DFT results

Crystal  Symmetry  System  experimental value  Functional  Remark  Result
hexagonal ScAgGa  P-6m2, #187  -  -  PET-OMat-S (machine-learned potential)  -  lowest optical phonon at the zone centre (negative if imaginary) 90.73 cm⁻¹
tetragonal YLuVAsO8  I-4m2, #119  -  -  r2SCAN meta-GGA  -  volume 12.9 Å³/atom
orthorhombic Li2BaGeSe2S2  Fmm2, #42  -  -  r2SCAN meta-GGA  -  hole mass (harmonic mean over directions) 0.901 m_e
rhombohedral Ta2GaC  R3m, #160  -  -  OFR2  -  formation energy -0.57 eV/atom
KBaHf2O6  Fm-3m  -  -  HSE06 hybrid DFT  -  theoretical band gap 0.00 eV
rhombohedral Mn3Fe5  R32, #155  -  -  MEAM (force field)  doubtful: the cell and its end members may not have kept one structure  energy of mixing from Mn and Fe in the Pm-3n structure -25.91 meV/atom
SiTe2  Fdd2  -  -  GGA-PBEsol  -  theoretical band gap 1.00 eV
hexagonal NaCaAt3  P6_3/mmc, #194  external pressure of 3 GPa  -  r2SCAN+D4  -  lowest optical phonon at the zone centre (negative if imaginary) -69.61 cm⁻¹; mean electronic relative permittivity 4.246; long-wavelength refractive index (mean over directions) 2.061; birefringence (extraordinary less ordinary index) -0.065
trigonal ZrV2S4Se2  P-3m1, #164  -0.75% equibiaxial strain in (0001)  -  rVV10  -  magnetic moment 0.23 μB/atom
zinc orthosilicate-III  -  [001], [010] shear strain component = +4.5%  unstrained Zn2SiO4 (willemite, R-3): band gap = 5.4 eV  DFT-LDA  -  theoretical band gap 2.66 eV
monoclinic tellurium(IV) oxide  C2, #5  +3% equibiaxial strain in (100)  -  GGA-PBEsol  doubtful: it relaxed to a cell whose proportions differ from the given one's by over 8%  energy relative to the unstrained cell 5.459 meV/atom; mean in-plane stress, positive in tension 1.849 GPa
hexagonal ordered Cu3Sn0.5Ge0.5  P-6m2, #187  -  -  HSE06 hybrid DFT  -  volume 13.7 Å³/atom
tetragonal Ru3InSiGe  I4/mmm, #139  -  -  r2SCAN meta-GGA  -  bulk modulus 216 GPa
tetragonal Nb2Zn  I4/mcm, #140  -  -  r2SCAN meta-GGA  -  resistivity times mean free path, ρλ (along c) 8.652 10⁻¹⁶ Ω m²
tetragonal ZrNbSb  I4/mmm, #139  -  -  HSE06 hybrid DFT  -  density of states within about 0.2 eV of the Fermi level 0.457 states/eV per atom
W2PtNi  Pmm2  -  -  optB86b-vdW  -  formation energy -0.10 eV/atom